With r2SCAN+U, we obtain for double perovskite BaNdMn2O6 a real permittivity ε′ at 633 nm of 1.2 and an ε2 at 633 nm of 3.6.
Calculations on MgZrIr4Zn2 in P4/mmm with r2SCAN meta-GGA yield a Drude plasma frequency of 5.71 eV, a square root of the mean-square Fermi velocity of 7.65 ×10⁵ m/s, an electrical resistivity times electron MFP of 11.9 ×10⁻¹⁶ Ω m², a ħω_p,min of 5.69 eV, a largest intraband plasma frequency of 5.74 eV and a resistivity–mean free path product along the best axis of 11.7 ×10⁻¹⁶ Ω m².
With r2SCAN meta-GGA, we obtain for BaSn2 in P-3m1 a K0 of 37 GPa.
With r2SCAN meta-GGA, we obtain for CaAl4Si2O11 in Cc an average QTAIM atomic volume of Ca of 11.8 Å3, an average QTAIM atomic volume of Al of 3.2 Å3, an average QTAIM atomic volume of Si of 2.5 Å3 and an average QTAIM atomic volume of O of 12.0 Å3.
With r2SCAN+rVV10, we obtain for Tl3TeCl in C2/m a ΔE(VB1–VB2) of 0.24 eV.
Calculations on RhAs2O6 in C2/m with r2SCAN meta-GGA yield a shear modulus G of 86.3 GPa, an elastic modulus of 223 GPa, a Poisson's ratio ν of 0.29, a ρ_calc of 6.25 g/cm^3, a bulk modulus −V(∂P/∂V) of 160 GPa and a universal anisotropy factor AU of 0.91.
Calculations on SrZrGeO5 in C2/c with HSE06 hybrid DFT yield a calculated band gap Eg of 5.5 eV.
Calculations on Sc3PdS in Cmcm with r2SCAN meta-GGA yield a calculated band gap Eg of 0.0 eV.
With r2SCAN meta-GGA, we obtain for LaCeO2S in P3m1 an effective mass of electrons in the (001) plane of 3.1 m_e and an electron effective mass me* along the c direction of 2.8 m_e.
With r2SCAN meta-GGA, we obtain for Ti3Mn2Au in P4/mmm a resistivity–mean free path product along the worst axis of 44.4 ×10⁻¹⁶ Ω m².
With r2SCAN+rVV10, we obtain for Sc5SbTe4 in I4/m a calculated band gap Eg of 0.0 eV.
With r2SCAN with spin–orbit coupling, we obtain for BiSb3Te6 in R-3m a SOC-induced valence-band spin splitting of 0.00 meV, a linear-in-k valence-band spin-splitting parameter of 0.00 eV Å, a magnitude of the conduction-band spin splitting of 0.00 meV and a k-linear conduction-band spin-splitting coefficient of 0.00 eV Å.
With r2SCAN meta-GGA, we obtain for Sr4CaFe2O6S2 in P-4m2 a Fe 3d orbital occupancy per atom of 5.9, an iron 3d band centre (filled states only, valence band top at zero) of -3.92 eV, an O 2p orbital occupancy per atom of 5.3, an oxygen 2p band centre (filled states only, valence band top at zero) of -2.78 eV, a S 3p orbital occupancy per atom of 5.4 and a sulfur 3p band centre (filled states only, valence band top at zero) of -1.64 eV.
With r2SCAN meta-GGA, we obtain for Mg3Cd in P63/mmc a resistivity–mean free path product along the worst axis of 15.0 ×10⁻¹⁶ Ω m².
With r2SCAN meta-GGA, we obtain for CrFe7Al4 in P-3m1 a resistivity–mean free path product along the worst axis of 65.4 ×10⁻¹⁶ Ω m².
With r2SCAN+U, we obtain for V2MoO6 in P4_2/mnm a ⟨q_Bader⟩(V) of 2.17 e, a ⟨q_Bader⟩(Mo) of 2.58 e and a ⟨q_Bader⟩(O) of -1.15 e.
Calculations on SrCrO(AsO4) in C2/c with r2SCAN+U yield a ⟨q_Bader⟩(Sr) of 1.66 e, a ⟨q_Bader⟩(Cr) of 1.92 e, a ⟨q_Bader⟩(As) of 2.81 e and a ⟨q_Bader⟩(O) of -1.28 e.
With HSE06 hybrid DFT, we obtain for C4H8N10O2 in P-1 a calculated Eg^dir of 3.11 eV and a calculated band gap including spin-orbit coupling of 3.11 eV.
With r2SCAN meta-GGA, we obtain for MnFeZn2 in P4mm a ΔEf of 0.0 eV atom⁻¹.
Calculations on NaAg2SbCl6 in R3 with r2SCAN+rVV10 yield an atomic volume of 25 A^3/atom.
With r2SCAN meta-GGA, we obtain for LaCoP in P6_3/mmc an interband ε2 at 3 eV of 8.4 and an interband ε2 at 5 eV of 6.8.
Calculations on ScMg2Pd in F-43m with r2SCAN meta-GGA yield a real permittivity ε′ at 633 nm of 0.71 and an ε2 at 633 nm of 13.
With r2SCAN+U, we obtain for RbAcCuO3 in C2/m an Ac 5f orbital occupancy per atom of 0.5, an actinium 5f band centre (filled states only, valence band top at zero) of -2.07 eV, an O 2p orbital occupancy per atom of 4.9 and an oxygen 2p band centre (filled states only, valence band top at zero) of -1.99 eV.
With r2SCAN meta-GGA, we obtain for CaNi6In6 in Immm a Ni 3d orbital occupancy per atom of 8.9, an occupied Ni 3d band center relative to the Fermi level of -1.69 eV, an In 5s orbital occupancy per atom of 1.2, an occupied In 5s band center relative to the Fermi level of -5.86 eV, an In 5p orbital occupancy per atom of 2.3 and an occupied In 5p band center relative to the Fermi level of -3.48 eV.
Calculations on Ca2YWO6 in P21/c with r2SCAN+U yield an electron effective mass along b of 0.75 m_e, a conduction-band effective mass along a of 1.0 m_e and a conduction-band effective mass normal to the (001) plane of 6.7 m_e.
With r2SCAN meta-GGA, we obtain for Li4Ca3Mn2N6 in C2/m a magnitude of the Mn quadrupole coupling constant of 46.4 MHz and a highest-frequency Mn NQR line of 13.1 MHz.
Calculations on Li2SrCl4 in I-42d with r2SCAN meta-GGA yield an atomic volume of 23 A^3/atom.
With r2SCAN meta-GGA, we obtain for ordered CaGa0.8Al0.2 in P4/mmm a Drude plasma frequency of 6.20 eV, a square root of the mean-square Fermi velocity of 9.17 ×10⁵ m/s, an electrical resistivity times electron MFP of 12.0 ×10⁻¹⁶ Ω m², a ħω_p,min of 5.98 eV, a largest intraband plasma frequency of 6.31 eV and a resistivity–mean free path product along the best axis of 11.6 ×10⁻¹⁶ Ω m².
Calculations on DyErO2S in P3m1 with r2SCAN shifted to the HSE06 gap (remark: 4f levels left out) yield an optical absorption edge at 1 μm⁻¹ (direct transitions only) of 4.79 eV, a calculated absorption onset relative to the band gap of 0.67 eV, an optical absorption edge at 10 μm⁻¹ (direct transitions only) of 5.56 eV, a direct-transition absorption coefficient α(589 nm) of 0.00 per μm and a photovoltaic efficiency limit of a 0.5 μm film from direct optical transitions of 0.0 %.
With r2SCAN with spin–orbit coupling, we obtain for silicon ditelluride in I-42d a SOC-induced valence-band spin splitting of 58 meV, a linear-in-k valence-band spin-splitting parameter of 0.69 eV Å and a magnitude of the conduction-band spin splitting of 0.00 meV.
Calculations on AgPb5Cl12 in C2/m with r2SCAN+rVV10 yield a chlorine 3p band centre (filled states only, valence band top at zero) of -2.02 eV.
With r2SCAN+rVV10, we obtain for CsIn2I3 in C2/c a shortest In–I bond length of 3.42 Å and a shortest Cs–I bond length of 3.62 Å.